## Ag14SnGe (Amm2), neutral Ag vacancy (site 3 of 7), 32-atom cell, from the pure elements
LDA results
remark: doubtful: it includes the strain energy of another functional's geometry
formation energy: 1.08 eV

## orthorhombic K3H2F (#71), O replacing F (O_{F}), 1/5 substitution
PBEsol results
calculated widest gap near the Fermi level: 3.647 eV
calculated gap between filled and empty levels: 0.000 eV

## orthorhombic uranium boron carbide(100) surface (#63), 7.2 Å thick film
PBEsol+SOC results
remark: doubtful: it includes the strain energy of another functional's geometry
surface energy: 2.94 J/m2

## monoclinic CrTe2I (#12)
HISS results
hole mass (harmonic mean over directions): 0.301 m_e
largest spin moment on one atom: 3.518 μB